First-principles data

Within r2SCAN-L, ZrCoPt2 (I4/mmm) is found to have a DOS within ~0.2 eV of EF of 0.484 states/eV per atom, a Fermi velocity averaged over the Fermi surface of 4.014 10⁵ m/s, a spin polarisation near the Fermi level of -23.63 % and a highest spin magnetic moment among all atomic sites of 1.645 μ_B. Within HSE, a (101)-oriented surface of IrPtSn4 (P4/mmm) (14.8 Å thin film) is found to have a DOS within ~0.2 eV of EF of 0.228 states/eV per atom. Within mBEEF, a (100)-oriented surface of Ru2Co3 (C2/m) (3.6 Å thin film) is found to have a DOS within ~0.2 eV of EF of 1.161 states/eV per atom, a spin polarisation near the Fermi level of -22.86 % and a highest spin magnetic moment among all atomic sites of 2.058 μ_B. A (110)-oriented surface of MoPt2SiGe2 (Pmc21) (9.9 Å thin film) was studied in rVV10, where its DOS within ~0.2 eV of EF equals 0.449 states/eV per atom. Y4Rh2Au (R-3m) was studied in GGA-PBEsol, where its DOS within ~0.2 eV of EF equals 0.671 states/eV per atom, its G_VRH equals 30.33 GPa, its Young's modulus E in the Hill approximation equals 81.82 GPa, its elastic stiffness c11 equals 126.5 GPa, its elastic stiffness c12 equals 75.60 GPa and its elastic stiffness c13 equals 71.36 GPa. A (110)-oriented surface of Nb3Au (P4/mmm) (7.1 Å thin film) was studied in GGA-PBEsol, where its DOS within ~0.2 eV of EF equals 1.014 states/eV per atom. Within HISS, a (010)-oriented surface of V3Cu (Cmmm) (5.8 Å thin film) is found to have a DOS within ~0.2 eV of EF of 0.652 states/eV per atom. The (10-10) surface of HfSnS2 (R-3m) (10.0 Å film) was studied in r²SCAN (remark: doubtful), where its DOS within ~0.2 eV of EF equals 0.314 states/eV per atom. A (101)-oriented surface of PdZrAs2 (P4/nmm) (14.2 Å thin film) was studied in HSE, where its DOS within ~0.2 eV of EF equals 0.372 states/eV per atom. Within GGA-PBEsol, Sc3Pt2Ag3 (P-62m) is found to have a DOS within ~0.2 eV of EF of 0.684 states/eV per atom, a G_VRH of 43.28 GPa, a Young's modulus E in the Hill approximation of 114.9 GPa, an elastic stiffness c11 of 183.2 GPa, an elastic stiffness c12 of 95.11 GPa and an elastic stiffness c13 of 84.05 GPa. Within GGA-PBEsol, a (110)-oriented surface of FeCoNi (P4/mmm) (3.5 Å thin film) is found to have a DOS within ~0.2 eV of EF of 1.225 states/eV per atom, a spin polarisation near the Fermi level of -69.19 % and a highest spin magnetic moment among all atomic sites of 2.841 μ_B. A (010)-oriented film of Sc4FeGa (thickness ≈ 12 Å, indices referred to the ordered cell) was studied in MS-PBEl, where its DOS within ~0.2 eV of EF equals 0.971 states/eV per atom. Within r2SCAN+D3(BJ)-ATM, a (100)-oriented surface of CaAu2In2 (I4/mmm) (6.5 Å thin film) (remark: doubtful) is found to have a DOS within ~0.2 eV of EF of 0.627 states/eV per atom. Within r²SCAN, MoPt3 (I4/mmm) is found to have a DOS within ~0.2 eV of EF of 0.725 states/eV per atom and a Fermi velocity averaged over the Fermi surface of 4.528 10⁵ m/s. The (010) surface of Au4CuGa (Cmmm) (5.4 Å film) was studied in GGA-PBEsol, where its DOS within ~0.2 eV of EF equals 0.353 states/eV per atom. Within HSE12, a (110)-oriented surface of Sc8AgGa2 (C2/m) (8.9 Å thin film) is found to have a DOS within ~0.2 eV of EF of 0.573 states/eV per atom.